Simulation summary

h-boron nitride, substitutional bromine on the nitrogen site (Br_N)
functional: r²SCAN+rVV10
distance from the Br atom to its nearest neighbour, B (charge +2): 2.01 Å
displacement of the Br atom from the lattice site (charge +2): 1.02 Å
distance from the Br atom to its nearest neighbour, B (charge +1): 2.04 Å
displacement of the Br atom from the lattice site (charge +1): 1.20 Å
distance from the Br atom to its nearest neighbour, B (charge 0): 2.09 Å
displacement of the Br atom from the lattice site (charge 0): 1.40 Å